First-principles data

At the DFT-HSE06 level, a Si dangling bond (backed by two Si and one O) with added Cl near the interface of La-doped HfO2/SiO2 on Si(001) (at a depth of 0.4 Å in Si, measured from interface 4 between its lower (001) face and SiO2) (remark: one site in one model; the site was built around H, so may be tight; a lower structure may be missing; not checked against measurements) shows a passivation reaction energy (negative if exothermic) exchanging atoms with Cl2 molecules (Fermi level at mid-gap of Si) of -3.05 eV and a passivation reaction energy (negative if exothermic) from HCl, releasing 1/2 H2 (Fermi level at mid-gap of Si) of -2.07 eV.